We ran PBEsol on Cl diffusion along the Σ5 (001) twist grain boundary in fcc Rh (remark: the same calculation in r2SCAN missed its lab check) and found that its migration barrier of the pair of substitutional Cl and a vacancy on Rh sites (along [310]) is 1.46 eV and its migration barrier of the pair of substitutional Cl and a vacancy on Rh sites (along [-130]) is 1.48 eV.